DFT results

α-cristobalite SiO2(101) with 4.9 Si-H per nm², etch step (*O)3SiH + HF(g) + NH3(g) → (*O)2SiHF + *OH + NH3(g) (HF breaking the Si-O back bond, with NH3 as the proton's relay), simulation box with 1.63 nm² in-plane area / RPBE//r2SCAN+rVV10 (remark: r2SCAN+rVV10 missed its lab check on barriers; a higher saddle may lie on the way; the saddle covers only a later part of the step) / Ea (from the adsorbed state) 0.79 eV / transition state energy ETS referenced to the free reactants 0.45 eV
clean 2×1 Si(001) with all top-layer sites occupied by germanium, reaction AsH3(g) → AsH2* + H* (dissociative adsorption) at the two atoms of one dimer (bare Ge and bare Ge), slab model with a 2.36 nm² lateral cell / HSE06-D3(BJ)//r2SCAN+rVV10 (remark: r2SCAN+rVV10 missed its lab check on barriers) / Ea from the adsorbed state 0.84 eV / relative energy of the transition state (zero = separated reactants) -0.18 eV / activation energy of the reverse reaction 1.71 eV
clean Co(0001), reaction [C5H14NSi]* + CoCp2 → C5H5* + [C5H14NSi]Co(C5H5)* (CoCp2 = bis(cyclopentadienyl)cobalt) at a full inhibitor layer of (dimethylamino)trimethylsilane (bound by SiMe3(NMe2) → SiC5H14N* + ½ H2; 2.0 per nm²), 1.47 nm² of surface per supercell / rev-vdW-DF2//r2SCAN+rVV10 (remark: not checked against measurements; from a constrained structure, not a true saddle; its electronic state is in doubt) / activation barrier relative to the adsorbed state 2.71 eV
bare WC(0001), ending in W, reaction SiMe3(NMe2) → SiC4H12N* + CH3* (SiMe3(NMe2) = (dimethylamino)trimethylsilane), 0.88 nm² cell / r2SCAN+rVV10 (remark: this method missed its lab check on barriers; a lower, reacted state exists) / activation barrier relative to the adsorbed state 0.60 eV
β-Si3N4(0001) with a mixed termination of 6.0 NH2 nm⁻² and 6.0 NH nm⁻², etch step (*N)2(*NH)Si(SH) + H2O(g) → (*N)2Si(OH)(SH)···*NH2 (H2O adding across the Si-N back bond (to *NH)), simulation box with 1.50 nm² in-plane area / HSE06-D3(BJ)//r2SCAN+rVV10 with a ωB97M-V cluster correction (remark: r2SCAN+rVV10 missed its lab check on barriers) / Ea (from the adsorbed state) 1.96 eV / transition state energy ETS referenced to the free reactants 1.56 eV / reverse barrier height 0.78 eV
H-covered Ge(110), reaction SiHCl3(g) + H* → SiHCl2* + HCl(g) (exchange with a surface group; the two bonds swap partners) at a surface Ge atom, 1.36 nm² cell / ωB97M-V//r2SCAN+rVV10 with a CCSD(T) cluster correction (remark: not checked against measurements) / Ea from the adsorbed state 2.55 eV / relative energy of the transition state (zero = separated reactants) 2.24 eV / reverse activation barrier measured from the adsorbed final state 1.89 eV / overall reaction barrier, maximum energy rise from any state to a subsequent state, including product desorption 2.55 eV
Si(110) with a monolayer of H (one on each outermost Si atom), etch step (*Si)(*SiH)2SiF + HF(g) → (*SiH)2SiF2 + *SiH (HF breaking the Si-Si back bond), simulation box with 1.25 nm² in-plane area / RPBE//r2SCAN+rVV10 (remark: r2SCAN+rVV10 missed its lab check on barriers) / Ea (from the adsorbed state) 1.87 eV / transition state energy ETS referenced to the free reactants 1.79 eV / reverse barrier height 2.45 eV
bare (-111) surface of monoclinic HfO2, ligand transfer O* + SO2Cl2 → O-SO2Cl* + Cl*, which hands Cl to a top Hf atom (originally bonded to 6 O), periodic surface cell, 1.31 nm² in area / HSE06-D3(BJ)//r2SCAN+rVV10 (remark: not checked against measurements; the barrier may be largely the molecule's release from another site; the ligand ends on another atom) / Ea from the adsorbed state 0.36 eV / apparent activation barrier relative to the separated reactants -0.65 eV / activation energy of the reverse reaction 2.17 eV / largest cumulative energy rise between any state and a later one on the reaction pathway 0.36 eV